Compound; Symmetry; Theory; Energy spacing of the two uppermost valence bands [eV]
Au₂HfTe₃; C2/m; r2SCAN+rVV10; 0.15